DFT results

Compound & Symmetry & System & Theory & Remark & Result \\
\hline
SrMnF6 & R-3m & - & HSE06 & - & net moment 0.38 μB per atom \\
titanium chromium carbide Ti2Cr2C3 & No. 166 & (10-11) facet, film thickness 7.6 Å & r2SCAN & doubtful: the reference from which the result counts may be unsound & surface energy 2.74 J/m² \\
hafnium chromium silicide Hf2CrSi2 & No. 127 & - & SevenNet-0 (machine-learned potential) & - & volume 16.1 Å³ per atom \\
Cu3Nb2O8 & P-1 & Zn substituting for Nb, 1 in 4 & r2SCAN & not the ground state & largest spin moment on one atom 0.664 μB \\
bismuth scandium telluride BiScTe3 & No. 160 & - & mTASK & - & theoretical band gap 0.69 eV \\
HfSeTe & No. 164 & - & vdW-DF2 & doubtful: it includes the strain energy of another functional's geometry & energy of formation -1.01 eV per atom \\
indium chromium sulfide InCrS3 & No. 36 & two-dimensional structure, 1-layer-thick film & LDA & - & electron affinity 5.21 eV \\
cadmium mercury zinc telluride Cd2Hg2Zn3Te7 & No. 8 & substitutional As on the Te site (site 2 of 7), 1/21 substitution & HSE06 & doubtful: it includes the strain energy of another functional's geometry & substitution energy 1.55 eV \\
Rb2TeSeS4 & No. 1 & - & HSE06 & - & energy of formation -0.53 eV per atom \\
PbMn2I6 & C2/m & - & r²SCAN+D3(BJ) & - & energy of formation -1.06 eV per atom \\
La-Y-Bi compound LaYBi2 & No. 166 & substitutional P on the Bi site, 1/14 substitution & r2SCAN & - & lattice constant a 4.566 Å; lattice constant c 22.28 Å; mean distance from the doped site to its 6 nearest neighbours 3.057 Å; change in volume per atom -2.024 % \\
magnesium platinum oxide MgPtO3 & No. 161 & - & PBEsol & - & mean electron mass 2.11 electron masses \\
Fe-Pd-Ni compound FePd4Ni7 & No. 10 & - & HSE06 & - & net moment 0.90 μB per atom \\
SrMgCu2 & P63/mmc & neutral Mg-on-Cu antisite, 32-atom cell & r²SCAN+SOC & - & density of states within about 0.4 eV of the Fermi level 0.462 states/eV per atom \\
strontium copper tungsten oxide SrCuW2O8 & No. 2 & substitutional La on the Sr site, 1/4 substitution & r2SCAN & - & largest spin moment on one atom 0.603 μB \\
Sr-Ir-Ga compound Sr3Ir2Ga4 & No. 12 & - & PBEsol & - & lowest optical phonon at the zone centre (negative if imaginary) 46.40 cm⁻¹ \\